DFT results

crystal  space group  method  formation energy [eV/atom]
monoclinic ordered LiIn0.5Al0.5SeS  C2  DFT (PBEsol)  -1.03